DFT results

Compound & Method & Minimum adsorbate–surface Hf–N distance [angstrom] & d_min(Hf_ads-Hf_surf) [angstrom] & Minimum adsorbate–surface O–Hf distance [angstrom] & C–H bond length in the adsorbate [angstrom] & Hf–O bond length in the adsorbate [angstrom] & C–O bond length in the adsorbate [angstrom] \\
\hline
Hf(CH3O) on the mixed hafnium/nitrogen-terminated HfN (100) surface & rev-vdW-DF2 & 2.07 & 3.07 & 2.24 & 1.10 & 2.06 & 1.43 \\